Crystal; System; Theory; Shortest C–Ru interatomic distance [angstrom]; Bader charge q_B of the C impurity [e]; Voronoi atomic volume at the carbon solute [Å³]
C guest atom in an interstitial hole of the asymmetric 70° (10 -6 -4 1)/(8 -6 -2 -9) grain boundary of A3 (hcp) Ru; site 29 of 94, sorted from most to least stable with an ML potential, 0.99 solute atoms nm⁻²; r²SCAN; 1.95; -0.79; 9.9